Formula; Case; Method; Shortest bond length In-P [Å]; Longest bond length In-P [Å]
InP(100)-(2×2), ending in P dimers with one H each; "surface In atom (bonded to 4 P; 1.6 Å below the surface's top heavy atom; one of 8 alike)"; r²SCAN+rVV10; 2.54; 2.64